crystal; space group; method; remark; result
KCaTbBr6; P-31c; r2SCAN+rVV10 shifted to the HSE06 gap; 4f levels left out; "direct absorption edge (α = 1 μm⁻¹) 5.77 eV; calculated excess of the optical onset over the energy gap 0.07 eV; direct absorption edge (α = 10 μm⁻¹) 5.87 eV; α_direct at λ = 589 nm 0.00 per μm; ideal solar cell efficiency η (thickness L = 0.5 μm, direct absorption) 0.0 %"
Nd2Mn3Sb4S12; P-1; DFT (r2SCAN); -; "K/μ 1.67; longitudinal sound velocity 4.04 km s⁻¹; transverse elastic wave velocity vt 2.33 km s⁻¹; Debye sound velocity vD 2.58 km s⁻¹; Debye temperature θD 273 K; minimum lattice thermal conductivity κ_min 0.61 W/m-K"